First-principles data

Task: estimate the PBEsol result for Cd₄ZnSeTe₄ (I-4m2).
Answer: V/N 32 Å³/atom

Task: estimate the optB88-vdW result for Li2TeI6 (R-3) (remark: without LO-TO splitting).
Answer: top zone-centre optical mode 233 1/cm

Q: What does PBEsol give for MoNb2Al9 (Fmmm)?
A: The bulk modulus B0 is 138 GPa.

Q: What does PBEsol give for Hf₃TaCN₃ (Pmm2)?
A: The E_form is -1.5 eV atom⁻¹.